Simulation summary

Task: estimate the r2SCAN+rVV10 result for a free-standing (100) film of 2 cation layers cut from non-polar orthorhombic (Pbcn) ZrO2 (indexed on a 5.0 × 5.6 × 5.2 Å cell, bare) (remark: this method missed its lab check; the Pbcn crystal isn't quite a minimum; the film left that phase as it relaxed, and what it became depends on the search).
Answer: cation layer 1–2 spacing change vs. bulk (layer 1 at surface, avg. of both sides) 9.3 %

Q: What does r2SCAN+rVV10 give for a free-standing (010) film of 5 cation layers cut from monoclinic (P21/c) HfO2 (bare) (remark: this method missed its lab check; it may have no barrier to the lower form; only metastable)?
A: The percent change in the distance between cation planes 1 and 2 with respect to the bulk (counting from the side with the higher vacuum level) is -8.1 %, the percent change in the distance between cation planes 2 and 3 with respect to the bulk (counting from the side with the higher vacuum level) is 1.4 %, the percent change in the distance between cation planes 3 and 4 with respect to the bulk (counting from the side with the higher vacuum level) is -0.1 % and the percent change in the distance between cation planes 4 and 5 with respect to the bulk (counting from the side with the higher vacuum level) is -0.3 %.